formula & space group & case & functional & remark & result \\
\hline
Sb$_6$Se$_2$Te$_7$ & Cm & - & r2SCAN+D3(BJ) & - & formation enthalpy -0.16 eV atom⁻¹ \\
RbTlC$_2$O$_6$ & R$\bar{3}$ & neutral H in an interstitial position (H$_{i}$), 30-atom cell, μ$_i$ = μ$_i$(pure element) & N12 & doubtful: it includes the strain energy of another functional's geometry & defect formation enthalpy ΔH$_f$ 0.05 eV \\
SrNiTeO$_6$(11$\bar{2}$0) & P312 & film thickness 5.0 Å & SCAN+rVV10 & - & E$_{vac}$ − E$_{CBM}$ 5.63 eV \\
FeSb$_4$ & C2 & Ru on the Fe site (RuFe), 1 out of 6 & B3LYP+SOC & doubtful: the step to a band edge, which was taken from another method's bands, may not hold here & theoretical max. energy gap near E$_F$ 1.173 eV; theoretical gap between the highest occupied and lowest unoccupied levels 1.173 eV \\